Simulation summary

Task: estimate the r2SCAN+rVV10 result for a Ti atom (bonded to 4 Cl, and to O and F of the surface) of intact adsorbed TiCl4 on am-HfO₂ with a surface F concentration of 6.7 at./nm² (adsorbate coverage of 0.84 per nm²) (remark: one small patch, and a learned potential made the glass; the surface is metastable, as it has a lower form; a bond of the surface opens).
Answer: length of the shortest titanium–chlorine bond 2.19 angstrom, distance from Ti to its farthest bonded Cl neighbor 2.48 angstrom, adsorbate–substrate bond distance d(Ti–O) 2.05 angstrom, adsorbate–substrate bond distance d(Ti–F) 2.23 angstrom and Δz above the uppermost heavy atom of the adsorbate-free surface -1.2 angstrom